First-principles data

VPtSe4, ultrathin sheet
functional: GAM
remark: doubtful
ionisation energy: 4.82 eV

(11-20)-oriented Rb2LiRhH6 surface in P-3m1, film thickness 8.9 Å
functional: r²SCAN+D3(BJ)
ionisation energy: 4.51 eV

(010)-oriented CsCNSe surface in Pnma, film thickness 9.5 Å
functional: DFT-PBEsol
ionisation energy: 5.10 eV

(010)-oriented Cd3SeTe2 surface in Cc, film thickness 6.7 Å
functional: DFT-r2SCAN
ionisation energy: 5.53 eV

(001)-oriented LiYS2 surface in I4_1/amd, film thickness 11.0 Å
functional: HISS
ionisation energy: 5.78 eV

Bi2OSF2 in Pmc21, (110) surface, 3.4 Å film
functional: DFT (LDA)
ionisation energy: 6.35 eV

BaCoF6 in R-3m, (11-20) surface, 10.9 Å film
functional: r²SCAN+rVV10
ionisation energy: 8.68 eV

(010)-oriented CsAsH2 surface in Cm, film thickness 11.9 Å
functional: WC
ionisation energy: 3.28 eV

MgHgS2 in Pna21, (100) surface, 3.5 Å film
functional: DFT-HSE06
ionisation energy: 6.42 eV

SrIn2P2 in R-3m, (11-20) surface, 8.2 Å film
functional: WC
ionisation energy: 3.34 eV

(100)-oriented ordered Mg0.5Zn0.5Se surface in Pmn2_1, film thickness 4.1 Å
functional: DFT (LDA)
ionisation energy: 6.34 eV

NaIrS2 in P-3m1, (11-20) surface, 7.3 Å film
functional: DFT-HSE06
ionisation energy: 5.04 eV

(100)-oriented CsCdAs surface in P4/nmm, film thickness 13.8 Å
functional: HISS
ionisation energy: 3.25 eV

(0001)-oriented corundum-type gallia surface, film thickness 9.0 Å
functional: DFT-r2SCAN
ionisation energy: 7.03 eV

Pt3SeS5, Sb-for-Pt substitution (next to 6 S) in a sheet, 1 out of 9
functional: DFT-HSE06
remark: doubtful
ionisation energy: 4.91 eV

(001)-oriented BaSnS3 surface in Pnma, film thickness 7.3 Å
functional: DFT-HSE06
ionisation energy: 5.23 eV

NiV2O6 in C2/c, (001) surface, 8.0 Å film
functional: DFT-PBEsol
ionisation energy: 7.22 eV

(10-11)-oriented Hf2CN4 surface in P-3m1, film thickness 11.3 Å
functional: vdW-DF-C09
ionisation energy: 5.57 eV

(110)-oriented m-hafnium dioxide surface, film thickness 3.6 Å
functional: DFT-r2SCAN
ionisation energy: 6.80 eV

(010)-oriented TlCNS surface in Pbcm, film thickness 6.7 Å
functional: TM
ionisation energy: 5.89 eV

(100)-oriented Mg2HfO4 surface in C2/m, film thickness 5.3 Å
functional: DFT (LDA)
ionisation energy: 6.23 eV

(100)-oriented ordered GaP0.6As0.4 surface in C2, film thickness 4.4 Å
functional: HSE06@PBE
ionisation energy: 5.01 eV

(010)-oriented Ga2AlP3 surface in Cc, film thickness 17.3 Å
functional: SCAN
ionisation energy: 5.66 eV

(010)-oriented Zn5S2SeTe2 surface in Cm, film thickness 6.0 Å
functional: DFT-r2SCAN
ionisation energy: 5.83 eV